Simulation summary

When the (001) ScBiO₃ surface (space group P2₁/c) (11.3 Å film) is calculated with SevenNet-0 (machine-learned potential), the γ_surf is 0.38 J m⁻².

We ran r²SCAN on Nb substituting for Zr (site 3 of 3) in HfZr5In6 (space group Immm) (1 in 15) and found that its D(E) averaged from about 0.4 eV below to about 0.4 eV above E_F is 0.580 states/eV per atom.

We ran PBEsol on Au on the Ge site (Au_Ge) in alpha-PbO2-type GeO₂ (1 in 16) and found that its calculated energy separation between the highest filled and lowest empty states is 0.462 eV.

We ran r²SCAN on Ni3AuC (space group Pm-3m) and found that its D(E) averaged from about 0.4 eV below to about 0.4 eV above E_F is 0.840 states/eV per atom, its near-E_F spin polarization is -16.34 % and its maximum local spin moment is 0.280 Bohr magnetons.

We ran optB88-vdW on HfTi₂In (space group P4/mmm) and found that its calculated band gap is 0.00 eV.

We ran r²SCAN on the (11-20) surface of V2NAs (space group P63/mmc) (4.6 Å film) and found that its work function is 4.51 eV.

When Au on the Hg site (Au_Hg) (next to 1 Se and 3 Te) in Cd₄Hg₂Se₃Te₃ (space group P3m1) (1 in 6) is calculated with HSE06 (remark: doubtful: it includes the strain energy of another functional's geometry), the energy of substitution is 0.85 eV.

We ran r²SCAN on Ti2RuNiGe2 (space group Pmn21) and found that its length of lattice vector a is 3.820 Å, its b-axis length is 6.288 Å, its unit-cell edge length c is 7.250 Å, its mass per unit volume is 7.641 g/cm3, its mean nearest-neighbor separation is 2.493 Å and its closest atom–atom distance is 2.397 Å.

We ran LDA on the (001) surface of IrIn2O6 (space group Pnnm) (13.1 Å film) and found that its work function is 5.13 eV.

When the (110) BaCuSn surface (space group C2/m) (8.3 Å film) is calculated with r²SCAN (remark: doubtful: this method may have relaxed the cell to another structure than the given one), the γ_surf is 0.80 J m⁻².

We ran PBEsol+U on UV₂O₆ (space group P-31m) (remark: doubtful) and found that its D(E) averaged from about 0.4 eV below to about 0.4 eV above E_F is 0.531 states/eV per atom and its near-E_F spin polarization is 95.06 %.

When the (010) K₂PbSSe surface (space group P2₁/m) (10.8 Å film) is calculated with PBEsol, the electron affinity is 2.49 eV.

When the (10-10) surface of CdZn2S3 (space group P31m) (17.5 Å film) is calculated with HSE06, the γ_surf is 0.37 J m⁻².

We ran r²SCAN on Y₄Zn₄AlPb (space group P4/m) (remark: doubtful) and found that its D(E) averaged from about 0.4 eV below to about 0.4 eV above E_F is 0.590 states/eV per atom.

When Cu₄Mg₂SiGeSe₃S₅ (space group Cm) is calculated with HSE06, the V/N is 20.3 A^3/atom.

We ran PBEsol on Pt on the Cu site (Pt_Cu) in AuCuGa₂O₄ (space group P-6m2) (1 in 4) and found that its energy of substitution is 1.18 eV.